lead (Pb) in Im-3m, No. 229 by DFT (PBEsol) (remark: doubtful) → energy relative to the fcc structure 46.90 meV/atom